Calculated properties

formula  space group  functional  result
orthorhombic TiV2W  Immm, No. 71  hybrid DFT (HSE06)  lowest optical phonon at the zone centre (negative if imaginary) 150.6 cm⁻¹
La8Cu2Ag  C2/m  PET-MAD-S 1.6 (machine-learned potential)  lowest optical phonon at the zone centre (negative if imaginary) -26.49 cm⁻¹
tetragonal Na2CdGeO4  I-4, No. 82  DFT-PBEsol  lowest optical phonon at the zone centre (negative if imaginary) 123.7 cm⁻¹; mean electronic relative permittivity 3.277; long-wavelength refractive index (mean over directions) 1.810; birefringence (extraordinary less ordinary index) 0.061
tetragonal BaScGeF  P4/nmm, No. 129  SevenNet-0 (machine-learned potential)  lowest optical phonon at the zone centre (negative if imaginary) 60.30 cm⁻¹